Within r²SCAN, Ta3Cr8Al (P3m1) is found to have a modulus of rigidity of 93 GPa and a Young's modulus E of 246 GPa.

V9Fe3Ga4 (#215) was studied in r²SCAN, where its bulk modulus B0 equals 148 GPa.

BiInTeO6 (P-31c) was studied in HSE, where its calculated smallest direct band-gap energy Eg,dir equals 3.67 eV.

spinel cobalt rhodium oxide was studied in r²SCAN, where its average volume per atom equals 11.0 Å3/atom.